Calculated properties

At the r2SCAN+rVV10 level, wurtzite GaN with B on 16.7% of the cation sites ((0001) film at -3% biaxial strain, one quasi-random Ga40B8N48 cell, uniform polarization reversal through the layered hexagonal structure) shows a Psp (half the switching charge along c) of 153.7 μC cm⁻², a mean anion–cation relative displacement of 1.314 Å and an average effective charge carried by an anion during switching of -2.87 e.
At the r2SCAN+rVV10 level, wz-AlN with a cation-site Sc concentration of 12.5% (unstressed, one Al42Sc6N48 SQS, uniform polarity inversion across the flat-layer hexagonal state) shows a Psp (half the switching charge along c) of 126.8 μC cm⁻², a mean anion–cation relative displacement of 1.145 Å and an average effective charge carried by an anion during switching of -2.98 e.
At the DFT (LDA) level, polar orthorhombic (Pca21) ZrO2 (stress-free, uniform polarization reversal through the tetragonal structure) shows a Psp (half the switching charge along c) of 56.4 μC cm⁻².
According to DFT (LDA), wurtzite-phase ZnO (film orientation (0001), biaxial strain 0%, switching path: uniform, via layered hexagonal) has a Psp (half the switching charge along c) of 88.1 μC cm⁻².
According to DFT (r2SCAN), wz-AlN with a cation-site Sc concentration of 16.7% ((0001) thin film, in-plane biaxial strain -2%, one Al40Sc8N48 quasirandom supercell, homogeneous ferroelectric switching along the path through the planar h-BN-like configuration) has a Psp (half the switching charge along c) of 134.2 μC cm⁻².
According to DFT-PBEsol, wurtzite-phase GaN (stress-free, uniform polarization reversal through the layered hexagonal structure) has a Psp (half the switching charge along c) of 133.7 μC cm⁻².
At the r2SCAN+rVV10 level, wurtzite AlN with Ga on 8.33% of the cation sites (stress-free, one quasi-random Al44Ga4N48 cell, uniform polarization reversal through the layered hexagonal structure) shows a Psp (half the switching charge along c) of 135.3 μC cm⁻², a mean anion–cation relative displacement of 1.188 Å and an average effective charge carried by an anion during switching of -2.97 e.
At the DFT-PBEsol level, wz-Al0.75Sc0.25N with a cation-site Ga concentration of 50% (unstressed, one Ga24Sc12Al12N48 SQS, uniform polarity inversion across the flat-layer hexagonal state) shows a Psp (half the switching charge along c) of 121.0 μC cm⁻².
At the r2SCAN+rVV10 level, wurtzite GaN in which Zn replaces 6.25% of the cations and 2.08% of the N sites are left vacant for charge compensation (unstressed, one Ga45Zn3N47 SQS, uniform polarity inversion across the flat-layer hexagonal state) shows a Psp (half the switching charge along c) of 130.8 μC cm⁻², a mean anion–cation relative displacement of 1.279 Å and an average effective charge carried by an anion during switching of -2.98 e.
According to DFT-PBEsol, wz-GaN with a cation-site Sc concentration of 45.8% (unstressed, one Ga26Sc22N48 SQS, uniform polarity inversion across the flat-layer hexagonal state) has a Psp (half the switching charge along c) of 107.8 μC cm⁻².
According to DFT-PBEsol, wz-GaN with a cation-site Y concentration of 16.7% ((0001) thin film, in-plane biaxial strain +2%, one Ga40Y8N48 quasirandom supercell, homogeneous ferroelectric switching along the path through the planar h-BN-like configuration) has a Psp (half the switching charge along c) of 111.3 μC cm⁻².
According to DFT-PBEsol, wz-Al0.75Sc0.25N with a cation-site B concentration of 8.33% ((0001) thin film, in-plane biaxial strain +3%, one Al32Sc12B4N48 quasirandom supercell, homogeneous ferroelectric switching along the path through the planar h-BN-like configuration) has a Psp (half the switching charge along c) of 101.9 μC cm⁻².
At the DFT (LDA) level, wz-AlN with a cation-site Gd concentration of 8.33% ((0001) thin film, in-plane biaxial strain -3%, one Al44Gd4N48 quasirandom supercell, homogeneous ferroelectric switching along the path through the planar h-BN-like configuration) shows a Psp (half the switching charge along c) of 144.2 μC cm⁻².
At the DFT-PBEsol level, wz-AlN with a cation-site Gd concentration of 4.17% (unstressed, one Al46Gd2N48 SQS, uniform polarity inversion across the flat-layer hexagonal state) shows a Psp (half the switching charge along c) of 130.5 μC cm⁻².
According to DFT-PBEsol, wz-GaN with a cation-site B concentration of 20.8% (unstressed, one Ga38B10N48 SQS, uniform polarity inversion across the flat-layer hexagonal state) has a Psp (half the switching charge along c) of 143.6 μC cm⁻².
According to DFT (LDA), wz-Al0.67Sc0.33N with a cation-site B concentration of 4.17% (unstressed, one Al30Sc16B2N48 SQS, uniform polarity inversion across the flat-layer hexagonal state) has a Psp (half the switching charge along c) of 106.1 μC cm⁻².
At the DFT-PBEsol level, Sc-substituted wurtzite AlN (41.7% of all cation sites) with neighboring c-plane cation layers filled one by one (σ = 0, Al28Sc20N48 cell, uniform +P → layered hexagonal → −P switching) shows a Psp (half the switching charge along c) of 113.2 μC cm⁻².
At the r2SCAN+rVV10 level, wz-Al0.75Sc0.25N with a cation-site Gd concentration of 16.7% (unstressed, one Al28Sc12Gd8N48 SQS, uniform polarity inversion across the flat-layer hexagonal state) shows a Psp (half the switching charge along c) of 102.6 μC cm⁻², a mean anion–cation relative displacement of 1.056 Å and an average effective charge carried by an anion during switching of -3.01 e.
At the DFT (LDA) level, polar orthorhombic (Pca21) Hf0.5Zr0.5O2 (Hf16Zr16O64 SQS (one configuration), (001) film strained biaxially by +3%, collective polarization reversal, o-t-o path) (remark: not checked against measurements; the tetragonal structure is no minimum here, so the path may pass by others) shows a Psp (half the switching charge along c) of 46.6 μC cm⁻².
At the r2SCAN+rVV10 level, wz-Al0.83Sc0.17N with a cation-site Gd concentration of 4.17% (unstressed, one Al38Sc8Gd2N48 SQS, uniform polarity inversion across the flat-layer hexagonal state) shows a Psp (half the switching charge along c) of 120.8 μC cm⁻², a mean anion–cation relative displacement of 1.138 Å and an average effective charge carried by an anion during switching of -2.98 e.
According to DFT (LDA), wurtzite GaN with B on 4.17% of the cation sites ((0001) film at -2% biaxial strain, one quasi-random Ga46B2N48 cell, uniform polarization reversal through the layered hexagonal structure) has a Psp (half the switching charge along c) of 147.6 μC cm⁻².
According to DFT (LDA), wurtzite Al0.67Sc0.33N with Mg on 2.08% of the cation sites and O on 2.08% of the anion sites (stress-free, one quasi-random Al31Sc16MgN47O cell, uniform polarization reversal through the layered hexagonal structure) has a Psp (half the switching charge along c) of 106.0 μC cm⁻².
According to DFT (r2SCAN), wurtzite Al0.75Sc0.25N with Y on 2.08% of the cation sites (stress-free, one quasi-random Al35Sc12YN48 cell, uniform polarization reversal through the layered hexagonal structure) has a Psp (half the switching charge along c) of 116.3 μC cm⁻².
At the DFT (LDA) level, wz-AlN with a cation-site Sc concentration of 25% ((0001) thin film, in-plane biaxial strain -1%, one Al36Sc12N48 quasirandom supercell, homogeneous ferroelectric switching along the path through the planar h-BN-like configuration) shows a Psp (half the switching charge along c) of 123.3 μC cm⁻².